{"formula": "low-density a-InGaZnO₄ (ρ = 5.24 g/cm³)", "case": "O atom (bonded to 2 Ga and 1 Zn; 3.39 Å from the defect) at interstitial H (charge -1; as a hydroxyl; nearest metals Ga at 2.6 Å, In at 2.7 Å, In at 2.7 Å, In at 2.9 Å and Zn at 3.0 Å)", "xc": "DFT (r2SCAN)", "remark": "not checked against measurements; a learned potential made the glass; metals trap two of the electrons, and in HSE06 such forms are almost never as stable as charge +1; includes a lasting rearrangement of the glass; without the cell's charged background, about 0.2 eV higher per unit of positive charge; with the core hole its sign may differ", "O 1s XPS binding energy shift (initial-state approximation) referenced to the mean of all O sites in the defect-free film [eV]": 0.45, "O 1s BE shift (initial state only, same atom, defective minus pristine) [eV]": 0.06}